Computed values

the gas-phase oxidative addition Ru(CH3)Cp(CO) + Cl2 → Ru(CH3)CpCl2(CO) | ωB97M-V on a saddle from the learned potential OrbMol-v2 (remark: not checked against measurements; DFT didn't confirm this saddle) | singlet transition-state energy without ZPE relative to the free reactants: -78.2 kJ mol⁻¹
C in Fd-3m, (V_C–O_C) defect complex, charge +1, spin 1/2, about Cs symmetry, nucleus: C with 4 C at 1.54 to 1.56 Å, 2.43 Å from the atom with the most spin, mean of 2 alike | PBEsol on HSE06 geometries (remark: may be spin-contaminated) | isotropic ¹³C hyperfine coupling constant: 21.6 MHz | ¹³C anisotropic hyperfine parameter b (A∥ = a + 2b): 3.49 MHz | spin density integrated over the atom's Voronoi cell: 0.027 electrons
amorphous ternary oxide containing indium and gallium in a mole ratio of 1 to 2, O atom (bonded to 2 In and 1 Ga; 2.76 Å from the defect) at interstitial H (charge -1; as H on metal; nearest metals In at 1.9 Å, In at 2.0 Å, Ga at 3.2 Å, Ga at 3.2 Å and In at 3.5 Å) | r²SCAN (remark: not checked against measurements; a learned potential made the glass; usually not the lowest form at this charge; includes a lasting rearrangement of the glass; without the cell's charged background, about 0.2 eV higher per unit of positive charge; with the core hole its sign may differ) | ΔEB(O 1s, initial state) with respect to the pristine-film O average: 0.26 eV | initial-state O 1s core-level shift (CLS) from the same atom's binding energy in the pristine structure: 0.08 eV
initially bare GaN(10-10), after replacing 1.0 N per nm² by 3 Br each, 0.99 nm² supercell | rev-vdW-DF2//r²SCAN+rVV10 | vacuum-level shift ΔE_vac from the unmodified surface, with the slab-interior potential as reference: 0.98 eV
HfO2 in Pca21, Y on Hf's site next to a vacancy of O, charge 0, spin 1/2, on the O site with 3 Hf at a mean 2.10 Å, about C1 symmetry, nucleus: Hf with 7 O at 2.04 to 2.26 Å, 3.51 Å from the atom with the most spin | PBEsol on HSE06 geometries (remark: the electron may be partly the host's own) | spin density integrated over the atom's Voronoi cell: 0.007 electrons
TiTaN2 in I4_1/amd, vacancy-mediated platinum diffusion, ordered alloy, substitutional on the N site, paired with a N vacancy | PBEsol on r²SCAN geometries (remark: the same calculation in r2SCAN missed its lab check) | activation energy for diffusion with a frozen-in vacancy concentration: 2.26 eV
amorphous InGaZnO4 (cooled at 270 K/ps), O atom (bonded to 2 In and 2 Zn; 3.48 Å from the defect) at interstitial H (charge +1; as a hydroxyl; nearest metals Zn at 2.6 Å, In at 2.6 Å, In at 2.7 Å, Zn at 2.9 Å and Ga at 3.2 Å) | LAK on r²SCAN geometries (remark: such values missed their lab check; a learned potential made the glass; includes a lasting rearrangement of the glass) | ¹⁷O C_Q: 2.67 MHz
TiO2-terminated tetragonal SrTiO3(001), initially clean, with 0.8 HBr nm⁻² adsorbed, 1.21 nm² supercell | r²SCAN+rVV10 (remark: from a provisional projection) | ⟨ICOHP⟩ of intact Ti–O back bonds, before modification, surface Ti sites taking up 1 added Br: -4.84 eV | average Ti-O back-bond ICOHP after surface modification (unbroken bonds, surface Ti with 1 added Br): -3.99 eV
NbF5 adsorbate on Si-terminated NbSi2(10-12) bearing 5.2 I atoms nm⁻², supercell area of 1.53 nm² | r²SCAN+rVV10//rev-vdW-DF2 (remark: the same calculation in rev-vdW-DF2 missed its lab check on clean surfaces; a ligand has nearly left the adsorbed molecule; it binds differently on the clean surface) | adsorption energy difference from the bare surface (positive if weaker): 0.33 eV
hydroxylated monoclinic ZrO2(001), with 7.5 bridging OH per nm², band of the O-H stretch of hydrogen-bonded OH bonded to two Zr (the lower in wavenumber of 2 such; one mode per cell) at the reacting site after the step O-H* + SiMe3(NMe2) → O-SiMe3* + HNMe2, 1.1 nm² cell | GGA-PBEsol (remark: not checked against measurements; the product may have lower forms; rough, from few k-points) | in-plane IR intensity per cell (x + y): 1900 km/mol
bare Ru(0001) surface, gain peak (mostly the umbrella of CH3 bonded to three Ru) in the infrared difference spectrum (after less before, reacting groups only, field normal to the surface, 20 cm-1 line width) of the step InMe3 → InMe2* + Me*, 1.0 nm² surface cell | r²SCAN+rVV10 (remark: not checked against measurements; the product may have lower forms) | height-matched single-line IR intensity gained per simulation cell: 11 km/mol
amorphous In-Ga-Zn oxide (In:Ga:Zn = 1:2:1), Ga atom (with a share of the trapped electrons; neighbours O at 1.85, 1.87 and 1.87 Å; nearest metal Zn at 2.48 Å; 1.28 Å from the defect) at an O vacancy (charge 0; the missing O was bonded to 2 Ga and 2 Zn; nearest metals Ga at 1.3 Å, Zn at 1.8 Å, Zn at 2.0 Å, Ga at 2.4 Å and Ga at 3.2 Å) | HSE06 on r²SCAN geometries (remark: such values missed their lab check; a learned potential made the glass; includes a lasting rearrangement of the glass) | ⁷¹Ga quadrupole coupling constant (C_Q): 14.4 MHz | η (EFG): 0.37